{"compound": "zinc-blende ZnSe", "space_group": "F-43m", "system": "Si on Zn's site, charge +2", "method": "PBEsol", "diagonal element of the isotropic on-site force-constant matrix of Si [eV/Å²]": 12.7}